DFT results

Compound  Symmetry  System  Theory  Remark  Result
α-gallium nitride  -  N self-interstitial, charge 0, spin 1/2, about Cs symmetry, nucleus: Ga with 4 N at 1.90 to 1.93 Å, 1.9 Å from the atom with the most spin  DFT-HSE06  -  ⁶⁹Ga quadrupolar coupling constant C_Q 13.8 MHz; electric field gradient asymmetry parameter 0.88; spin density integrated over the atom's Voronoi cell 0.004 electrons; net s-electron spin within the atom's projector augmented-wave sphere -0.004 electrons; p contribution to the site's PAW-sphere spin magnetisation -0.008 electrons; integrated d spin density inside the atomic PAW sphere 0.009 electrons
InGaZnO₄ (IGZO)  P2/m, No. 10  vacancy-Hf pair (V_Zn–Hf_In), Ga and Zn ordered in rows, charge 0, spin 1/2, on the In site with 6 O at a mean 2.19 Å, about C1 symmetry, nucleus: Ga with 5 O at 1.87 to 2.18 Å, 1.89 Å from the atom with the most spin  DFT-HSE06  this charge is never the stable one  ⁶⁹Ga quadrupolar coupling constant C_Q -10.3 MHz; electric field gradient asymmetry parameter 0.55; spin density integrated over the atom's Voronoi cell -0.009 electrons; net s-electron spin within the atom's projector augmented-wave sphere -0.006 electrons; p contribution to the site's PAW-sphere spin magnetisation -0.010 electrons; integrated d spin density inside the atomic PAW sphere 0.002 electrons
monoclinic gallium oxide  -  vacancy-Ti pair (V_Ga–Ti_Ga), charge 0, spin 1, on the Ga site with 4 O at a mean 1.84 Å and the Ga site with 4 O at a mean 1.84 Å, about C2h symmetry, nucleus: Ga with 6 O at 1.92 to 2.08 Å, 1.98 Å from the atom with the most spin, mean of 4 alike  DD-PBE0 on HSE06 geometries  -  ⁶⁹Ga quadrupolar coupling constant C_Q 12.0 MHz; spin density integrated over the atom's Voronoi cell -0.006 electrons